Computed values

* tetragonal CuInTe2 (space group I-42d, No. 122), Al incorporated on the In sublattice, on 1 of 8 sublattice sites: PET-OMAD-S (machine-learned potential) substitutional energy -0.21 eV
* B3 MgTe, P incorporated on the Te sublattice, on 1 of 16 sublattice sites: PBEsol substitutional energy 2.09 eV
* orthorhombic ScHfPd4Si2 (space group Amm2, No. 38), As incorporated on the Si sublattice (next to 6 Pd and 3 Sc), on 1 of 8 sublattice sites: PBEsol substitutional energy 0.37 eV
* tetragonal Sr2CaInN (space group P4/mmm, No. 123), Hf incorporated on the Sr sublattice, on 1 of 12 sublattice sites: r2SCAN+SOC (remark: doubtful: it includes the strain energy of another functional's geometry) substitutional energy -1.22 eV
* monoclinic ordered Ga0.375Al0.625As (space group Pm, No. 6), Cd incorporated on the Al sublattice (site 2 of 5), on 1 of 10 sublattice sites: HSE06 (remark: doubtful: it includes the strain energy of another functional's geometry) substitutional energy 1.97 eV
* orthorhombic K2AuP (space group Cmcm, No. 63), Bi incorporated on the P sublattice, on 1 of 8 sublattice sites: AM05 (remark: doubtful: it includes the strain energy of another functional's geometry) substitutional energy 0.64 eV
* cubic Ag3Te (space group Pm-3m, No. 221), Pb incorporated on the Ag sublattice, on 1 of 24 sublattice sites: r2SCAN+SOC (remark: doubtful: it includes the strain energy of another functional's geometry) substitutional energy 0.34 eV
* tetragonal HfTiIr4Zn2 (space group P4/mmm, No. 123), Zr incorporated on the Ti sublattice, on 1 of 4 sublattice sites: r²SCAN substitutional energy 0.29 eV
* monoclinic Cd4HgSeTe4 (space group Cm, No. 8), Zn incorporated on the Cd sublattice (site 4 of 4), on 1 of 12 sublattice sites: MACE-MPA-0 (machine-learned potential) substitutional energy 0.00 eV
* trigonal LiNbO3, Te incorporated on the Li sublattice, on 1 of 8 sublattice sites: MACE-MPA-0 (machine-learned potential) substitutional energy 5.34 eV
* hexagonal Ti3Co2Cu3 (space group P-62m, No. 189), Ag incorporated on the Cu sublattice, on 1 of 9 sublattice sites: PBEsol substitutional energy 0.18 eV
* LaPdBi2 (space group C2/m), Sn substituting for Bi (4-fold site), 1 in 16: r²SCAN substitutional energy -0.18 eV
* orthorhombic Cd2OS (space group Pnma, No. 62), Zn incorporated on the Cd sublattice (4-fold site), on 1 of 16 sublattice sites: r²SCAN substitutional energy -0.66 eV
* tetragonal Pd4Zn2SnGe (space group P4/mmm, No. 123), Ni incorporated on the Zn sublattice (8-fold site), on 1 of 8 sublattice sites: HSE06 substitutional energy 0.77 eV
* rhombohedral Mg2IrCuO6 (space group R3, No. 146), Cd incorporated on the Cu sublattice, on 1 of 4 sublattice sites: vdW-DF3-opt2 (remark: doubtful: it includes the strain energy of another functional's geometry) substitutional energy -0.43 eV
* CaTiSb2 (space group R3m), Ag substituting for Ca, 1 in 7: PET-OMAD-S (machine-learned potential) substitutional energy 2.39 eV
* tetragonal Mg3BN3 (space group P4/mmm, No. 123), Pb incorporated on the B sublattice, on 1 of 8 sublattice sites: r²SCAN substitutional energy 7.36 eV
* monoclinic LaY5N6 (space group C2/m, No. 12), Hf incorporated on the Y sublattice (site 2 of 3), on 1 of 20 sublattice sites: r2SCAN+SOC substitutional energy -0.30 eV
* ScIn2Al3N6 (space group Cm), Hg substituting for Al (site 2 of 3), 1 in 9: HSE06 (remark: doubtful: it includes the strain energy of another functional's geometry) substitutional energy 7.16 eV
* Y2ScAlN4 (space group C2/m), Sr substituting for Y, 1 in 8: r2SCAN+rVV10+SOC (remark: doubtful: it includes the strain energy of another functional's geometry) substitutional energy 3.88 eV
* tetragonal LuBi2O4At (space group P4/mmm, No. 123), Sn incorporated on the Bi sublattice, on 1 of 8 sublattice sites: BEEF-vdW (remark: doubtful: it includes the strain energy of another functional's geometry) substitutional energy 0.49 eV
* full-Heusler HfNi2Sn (space group Fm-3m), Ta substituting for Hf, 1 in 8: optB88-vdW (remark: doubtful: it includes the strain energy of another functional's geometry) substitutional energy 1.19 eV
* orthorhombic W2ReO9 (space group Cmmm, No. 65), Nb incorporated on the W sublattice, on 1 of 4 sublattice sites: r²SCAN substitutional energy -1.69 eV
* triclinic NbMo3Se6Te2 (space group P1, No. 1), Sb incorporated on the Se sublattice (site 1 of 6), on 1 of 12 sublattice sites: LDA (remark: doubtful: it includes the strain energy of another functional's geometry) substitutional energy 1.71 eV
* rhombohedral Hf2Zr3C2N3 (space group R3m, No. 160), B incorporated on the C sublattice (next to 3 Hf and 3 Zr), on 1 of 8 sublattice sites: r²SCAN (remark: doubtful) substitutional energy 1.30 eV
* rock-salt HfC (space group Fm-3m), Sb substituting for Hf, 1 in 16: PBEsol substitutional energy 6.59 eV
* Sc2PdZn5 (space group P21/m), Zr substituting for Sc (10-fold site), 1 in 8: r²SCAN substitutional energy 0.34 eV
* LaCuO3 (space group R-3c), Na substituting for La, 1 in 8: PBEsol substitutional energy 7.09 eV
* orthorhombic LuCuPbSe3 (space group Cmcm, No. 63), Cd incorporated on the Lu sublattice, on 1 of 6 sublattice sites: r2SCAN+rVV10 (remark: doubtful: it includes the strain energy of another functional's geometry) substitutional energy 4.50 eV
* rhombohedral IrNiSi4 (space group R-3m, No. 166), Sb incorporated on the Si sublattice (4-fold site), on 1 of 16 sublattice sites: r²SCAN substitutional energy 1.83 eV
* hexagonal WAl5 (space group P6_322, No. 182), Ba incorporated on the W sublattice, on 1 of 8 sublattice sites: r²SCAN substitutional energy 6.26 eV
* chalcopyrite ZnSiSb2, P incorporated on the Sb sublattice, on 1 of 32 sublattice sites: PBEsol substitutional energy -0.40 eV